r2SCAN+rVV10 gives RaThBr6 in C2/c a volume of 37.4 Å³ per atom.
DFT-r2SCAN gives Y3Mg4Ga2 in P-62m a density of 3.91 g/cm³, an energy above competing phases of 10 meV/atom, a cohesive energy of 3.18 eV/atom and a states at Fermi level of 0.34 per eV per atom.